Simulation summary

ordered AlP0.5Sb0.5 (P3m1, #156) by revPBE (remark: doubtful: it includes the strain energy of another functional's geometry) => formation energy -0.31 eV per atom
rock-salt CdS (Fm-3m) by PBE => formation energy -0.52 eV per atom; vs expt.: CdS (ZnS type): formation enthalpy = -162 kJ/mol, or -0.84 eV/atom
C1 P1 Ta1 V1 (P-6m2, #187) by PBEsol => formation energy 0.03 eV per atom
Bi1 Cl6 Cs2 Li1 (Fm-3m, #225) by r2SCAN => formation energy -1.85 eV per atom
Al1 Ge1 K1 (P4/nmm, #129) by WC => formation energy -0.27 eV per atom
Hf2VN3 (P-3m1) by WC (remark: doubtful: it includes the strain energy of another functional's geometry) => formation energy -1.58 eV per atom
ordered CdS0.5Se0.5 (P3m1, #156) by revTPSS (remark: doubtful: it includes the strain energy of another functional's geometry) => formation energy -0.55 eV per atom
InAl2SbAs2 (I-4m2) by PET-OMAD-S (machine-learned potential) => formation energy -0.23 eV per atom